DFT results

Formula; Space group; Theory; Volume [Å³/atom]
V3PdSb3 (vanadium palladium antimonide); P63/mmc, hexagonal; r²SCAN+rVV10; 19.0
V-Fe-Co compound V2FeCo; Fm-3m, cubic; r²SCAN+rVV10; 11.9
Ag2TaNbTe5 (silver tantalum niobium telluride); Fmmm, orthorhombic; r²SCAN+rVV10; 26.6
HfTaN3 (hafnium tantalum nitride); P6/mmm, hexagonal; r2SCAN; 14.9